{"compound": "tetragonal GdRu₄Sn₆", "space_group": "I-42m", "system": "substitutional Sb impurity at the Sn site (Sb(Sn)) (site 1 of 2), 16.7% Sb", "method": "MS-B86bl", "remark": "doubtful: the average over energy may be far from the value at the Fermi level itself, and can even change the other way", "DOS within ~0.4 eV of EF [states/eV per atom]": 0.243}
{"compound": "Ca2Cu4PtGe3", "space_group": "C222", "system": "As substituting for Ge (4-fold site), 1 in 9", "method": "BEEF-vdW", "DOS within ~0.4 eV of EF [states/eV per atom]": 0.414}
{"compound": "rhombohedral Sc₄IrCoNi₂", "space_group": "R-3m", "system": "substitutional Ti impurity at the Sc site (Ti(Sc)) (8-fold site), 1 in 16", "method": "r2SCAN", "DOS within ~0.4 eV of EF [states/eV per atom]": 0.629}
{"compound": "hexagonal Zr₅Sb₃", "space_group": "P6₃/mcm", "method": "HSE06", "DOS within ~0.4 eV of EF [states/eV per atom]": 0.698}
{"compound": "cubic Cu₉Al₄", "space_group": "P-43m", "method": "vdW-DF3-opt1", "DOS within ~0.4 eV of EF [states/eV per atom]": 0.183}
{"compound": "triclinic HfZr₂NbTe₈", "space_group": "P-1", "system": "neutral Te antisite on the Zr site (Te(Zr)), 24-atom cell", "method": "rVV10", "DOS within ~0.4 eV of EF [states/eV per atom]": 0.448}
{"compound": "orthorhombic La₂Cu₂O₅", "space_group": "Pbam", "system": "substitutional Au impurity at the Cu site (Au(Cu)), 1 in 8", "method": "PBEsol", "DOS within ~0.4 eV of EF [states/eV per atom]": 0.243}
{"compound": "orthorhombic La₅Co₂Te", "space_group": "Fmmm", "method": "r2SCAN", "DOS within ~0.4 eV of EF [states/eV per atom]": 0.927}
{"compound": "trigonal Sc₆RuP₂", "space_group": "P31m", "system": "neutral vacant Sc site (Va(Sc)) (12-fold site), 27-atom cell", "method": "HSE06", "DOS within ~0.4 eV of EF [states/eV per atom]": 0.603}
{"compound": "orthorhombic pentaniobium trisilicide", "space_group": "Fmmm", "system": "substitutional Ir impurity at the Nb site (Ir(Nb)) (site 1 of 3), 1 in 20", "method": "AM05", "DOS within ~0.4 eV of EF [states/eV per atom]": 0.476}
{"compound": "cubic Ag₃Hg", "space_group": "Pm-3m", "method": "HSE03", "DOS within ~0.4 eV of EF [states/eV per atom]": 0.239}
{"compound": "tetragonal Pt₄AuCu", "space_group": "P4/mmm", "system": "neutral Au antisite on the Pt site (Au(Pt)) (next to 4 Cu and 8 Pt), 24-atom cell", "method": "HSE06", "DOS within ~0.4 eV of EF [states/eV per atom]": 0.686}